Within DFT-PBEsol, v_{O} (q = 0) (site 7 of 8) in MgZn3O4 (P3m1) (48-atom simulation cell) is found to have a mean outward displacement of first-shell atoms from the defect site of -0.223 angstrom and a largest displacement of a host atom of 0.319 angstrom.
A neutral Si-on-Ge antisite in Sn2GeSi (P3m1) (36-atom cell) was studied in DFT-PBE, where its mean outward displacement of first-shell atoms from the defect site equals -0.063 angstrom and its largest displacement of a host atom equals 0.068 angstrom.
Within DFT-PBE, v_{O} (q = 0) (site 3 of 4) in Sn2GeSiO8 (Cmm2) (24-atom simulation cell) is found to have a mean outward displacement of first-shell atoms from the defect site of -0.045 angstrom and a largest displacement of a host atom of 0.313 angstrom.
V_{As} (q = 0) (site 3 of 4) in In4GaAs4Sb (Cm) (30-atom simulation cell) was studied in DFT-PBEsol, where its mean outward displacement of first-shell atoms from the defect site equals -0.325 angstrom and its largest displacement of a host atom equals 0.527 angstrom.